Computed values

Crystal & Space group & System & Method & Remark & Result \\
\hline
cyclic adsorbate cyclo[C(CHC)CHCHCHCH] on a Mo(110) slab & - & - & RPBE//rev-vdW-DF2 & the same calculation in rev-vdW-DF2 missed its lab check & energy of formation from CH₄(g) and H₂(g) 7.74 eV \\
gas-phase dissociative electron attachment e⁻ + SH(NEt2) → SH⁻ + NEt2 & - & - & ωB97M-V//ωB97X-D3(BJ) & not checked against measurements & thermochemical onset at 0 K 0.24 eV \\
F_O defect in a-In-Zn-O (In/Zn = 2/1) & - & O site, host d(O–In) = 2.11, 2.14, 2.16 Å and d(O–Zn) = 2.39 Å, E_F = E_CBM, μ = ½E(F₂) and ½E(O₂) & HSE06 (relaxed in HSE06) & a learned potential made the glass; not checked against measurements; one site in one model; includes a lasting rearrangement of the glass & E^f (q = -1) 0.00 eV \\
one Rh atom on free-standing monolayer h-BN with a single B vacancy & - & where it lands, in a periodic sheet of 71 atoms & HSE06+rVV10 on r2SCAN+rVV10 geometries & - & E_HOMO vs. vacuum level on the side with the atom -5.86 eV; LUMO energy relative to the vacuum level on the atom's side -2.45 eV \\
Ru₂Si₂Y & I4/mmm, No. 139 & r²SCAN geometry & PBEsol + Boltzmann transport with a constant mean free path & the same calculation in r2SCAN missed its lab check & weak-field ordinary Hall coefficient at 295 K with the magnetic field along the a axis 1.39 ×10⁻¹⁰ m³/C; normal Hall coefficient at 295 K in a weak magnetic field parallel to c (negative for n-type conduction) 1.37 ×10⁻¹⁰ m³/C; ordinary R_H at 295 K (low-field limit, directional average, negative if electron-like) 1.39 ×10⁻¹⁰ m³/C \\
the gas-phase dissociation Cu(nacnac)(NH3) → Cu(nacnac) + NH3 & - & nacnac: N,N'-dimethyl-2,4-pentanediiminato & ωB97M-V//ωB97X-D3(BJ) & not checked against measurements & bond dissociation energy at 0 K 0.73 eV \\
gaseous GaH2Cl & - & name: chlorodihydridogallium & ωB97M-V//ωB97X-D3(BJ) & - & proportion of Cl 3p character in the vertically ionised molecular orbital 62 %; proportion of H 1s character in the vertically ionised molecular orbital 32 %; proportion of Ga 4p character in the vertically ionised molecular orbital 4 %; rms radius of the hole orbital for vertical ionization 1.9 Å \\
wurtzite gallium mononitride & - & iron dopant on a gallium site adjacent to a vacancy on the nitrogen sublattice, charge +1, spin 5/2, about Cs symmetry, nucleus: Ga with 3 N at 1.93 to 1.94 Å, 3.21 Å from the atom with the most spin, mean of 2 alike & PBEsol on HSE06 geometries & the isotropic part lacks core polarization & Fermi contact term for ⁶⁹Ga 24.3 MHz; ⁶⁹Ga anisotropic hyperfine parameter b (A∥ = a + 2b) 2.51 MHz \\
a free-standing (100) film of 2 cation layers cut from polar orthorhombic (Pca21) Hf0.5Zr0.5O2 & - & polar axis c, Hf and Zr in alternate planes, bare, faces named by its polarization as cut & PBEsol on r2SCAN+rVV10 geometries & not checked against measurements; the film left that phase as it relaxed, and what it became depends on the search & slab energy in excess of the bulk crystal divided by the total area of both surfaces 1.343 J/m2; energy difference E − E_m (m: bulk monoclinic P21/c phase) 1123.9 meV per cation; vacuum level offset ΔE_vac (positive polar face minus negative polar face) 0.00 eV \\
gas-phase electron-impact dissociative ionization SbHF₂ + e⁻ → H⁺ + SbF₂ + 2e⁻ & - & - & PBE0-D3(BJ)//ωB97X-D3(BJ) & not checked against measurements & thermochemical onset at 0 K 16.23 eV \\
diamond-cubic Ge & Fd-3m & Ti migration by the interstitial mechanism, path: the lowest for long-range travel, charge +1 & PBEsol & the same calculation in r2SCAN missed its lab check & activation volume for migration (positive when the barrier increases with pressure) 14.8 Å^3; dE_m/dε for in-plane biaxial strain, (001) plane (ε > 0 in tension, min. over orientations) -73 meV/%; dE_m/dε for in-plane biaxial strain, (001) plane (ε > 0 in tension, max. over orientations) -73 meV/%; lower limit over orientations of the slope of hopping barrier versus tensile strain, uniaxial loading along [110] -42 meV/%; highest change in migration barrier per unit tensile strain over all orientations, uniaxial stress along [110] -28 meV/% \\
gas-phase dissociative ionization e⁻ + SiMe(SH) → Si(SH) + CH3⁺ + 2 e⁻ & - & - & CCSD(T)//ωB97X-D3(BJ) & not checked against measurements & thermochemical onset at 0 K 12.86 eV \\
alpha-quartz silicon(IV) oxide & - & boron dopant on a silicon site adjacent to a carbon dopant on an oxygen site, charge -1, spin 1, about C1 symmetry, nucleus: O with 1 B at 1.47 Å and 1 Si at 1.57 Å, 2.5 Å from the atom with the most spin & PBEsol on HSE06 geometries & - & isotropic part of the ¹⁷O hyperfine tensor -9.58 MHz; oxygen-17 anisotropic hyperfine constant b, defined by A∥ = a + 2b -2.44 MHz; electric quadrupole interaction constant eQV_zz/h of O-17 -5.66 MHz; Voronoi atomic spin population ρ 0.035 electrons \\
gas-phase ion-pair formation e⁻ + AgCl(PMe3) → AgCl⁻ + PMe3⁺ + e⁻ & - & - & B2GP-PLYP-D3(BJ)//ωB97X-D3(BJ) & not checked against measurements & thermochemical onset at 0 K 8.16 eV \\
amorphous SiO₂ with one OH group per six Si atoms (Si₃₆O₇₅H₆ model) & - & reaction Si-O + H2O → Si-OH + H-O of one molecule with one Si-O bond, for one representative 1.61 Å Si–O bond, attacked Si coordinated by 4 O, leaving O by 2 Si, Si–O–Si angle 171° & r2SCAN+rVV10 & barely checked against measurements; the glass is a bond-switching model; probably about 0.2 eV too low, to judge by coupled cluster on molecules & energy of the transition state with respect to the separated reactants (free molecule and glass) 1.15 eV; E_a (from the molecule's lowest state next to the bond) 1.61 eV \\
disilicon dinitride oxide (Si₂N₂O) & Cmc2₁, No. 36 & tin at an interstitial site, in the lowest-energy configuration along its migration path & r2SCAN & not checked against measurements & minimum eigenvalue of the elastic dipole tensor P(q = +2), electron chemical potential at the VBM (positive for a defect that expands the host) 1.9 eV; middle of the three eigenvalues of the elastic dipole P, charge state q = +2, Fermi level pinned at the VBM, P > 0 for expansion 2.4 eV; maximum principal elastic dipole, charge +2, E_F − E_VBM = 0 (positive for expansion) 10.2 eV \\
bare Ru(0001) & - & chlorotrimethylsilane adsorbed, 1.01 nm² cell, gas at 10 Pa & transition-state theory on rev-vdW-DF2//r2SCAN+rVV10 & this method missed its lab check on desorption & log10 of the fractional coverage of physisorbed or chemisorbed intact molecules in equilibrium with the gas at 250 °C, not counting reactions -5.8 \\
the reaction RuH2(PF3)4(g) + SiCl4(g) + H2(g) → RuSi(s) + 4 PF3(g) + 4 HCl(g) & - & - & ωB97M-V with measured sublimation enthalpies and rev-vdW-DF2's formation energy of the solid & this method missed its lab check & ΔH_r at 298 K 3.76 eV \\
4H-SiC (space group P6₃mc) in which Al replaces 6.25% of the C atoms (3.0×10²¹ cm⁻³) & - & ordered neutral h-site dopants, 4 Si neighbors, undoped-host lattice (r2SCAN), site sym. 3m, w/o SOC & TASK on r2SCAN geometries & not checked against measurements; another form is close in energy, and other methods may prefer it & theoretical mean energy of the third-lowest minority-spin impurity band in the gap (above the valence band edge) 2.48 eV; theoretical bottom of the third-lowest minority-spin impurity band in the gap (above the valence band edge) 1.49 eV; theoretical top of the third-lowest minority-spin impurity band in the gap (above the valence band edge) 3.25 eV; filling of the third-lowest minority-spin impurity band in the gap 41 %; share on Al of the third-lowest minority-spin impurity band in the gap 24 %; share on Al's neighbors of the third-lowest minority-spin impurity band in the gap 38 % \\
H-covered Si(100)-p(2×1) with all dimers doubly occupied (one H per dimer Si) & - & C atom (in C6H10; bonded to 3 H and C; one of 2 alike) of reacted 3-hexyne (inserted into a surface Si-Si bond), areal coverage of 0.85 per square nanometer & r2SCAN ΔSCF on r2SCAN+rVV10 geometries & not checked against measurements; other products may be lower & core-level C 1s binding-energy shift (relative to C bonded to 3 H and C in gaseous hexyne) -1.04 eV; initial-state part of the C 1s shift (relative to C bonded to 3 H and C in gaseous hexyne) 0.38 eV; final-state (screening) part of the C 1s shift (relative to C bonded to 3 H and C in gaseous hexyne) -1.42 eV \\
one Zn atom on free-standing monolayer 1H-MoS2 with a 21.8° tilt boundary of pentagons and heptagons, with S-S bonds & - & where it lands, in a periodic sheet of 120 atoms & HSE06+rVV10 on r2SCAN+rVV10 geometries & the cell has a second, opposite boundary & E_HOMO vs. vacuum level on the side with the atom -5.78 eV; LUMO energy relative to the vacuum level on the atom's side -5.41 eV \\
gas-phase dissociation Ta(NtBu)Cl → Ta(NtBu) + Cl & - & - & B2GP-PLYP-D3(BJ)//ωB97X-D3(BJ) & not checked against measurements & bond dissociation energy at 0 K 4.51 eV \\
tetragonal lead(II) titanate & - & cobalt dopant on a lead site & DD-RSH-CAM & this method missed its lab check on levels & zero-phonon line for hole capture in charge state -1 3.00 eV; structural relaxation energy after a defect of charge -1 captures a hole 1.13 eV; avg. phonon energy (h⁺ capture at q = -1) 78 meV; Huang–Rhys factor S (lower bound, hole capture, q = -1) 14.5; classical activation energy for non-radiative capture of a hole by the defect with charge -1 0.78 eV; photoluminescence peak energy for radiative recombination of a valence-band hole with the defect in charge state -1 1.88 eV \\
zincblende aluminium arsenide & - & vacancy on the arsenic sublattice, charge +1, atom: Al with 3 As at 2.46 Å, 2.4 Å from the defect & r2SCAN & the vacancy's electrons may be shared out unevenly & ground-state Bader charge of Al 1.55 e; shift in the QTAIM atomic charge of Al from its value in the defect-free crystal -0.44 e \\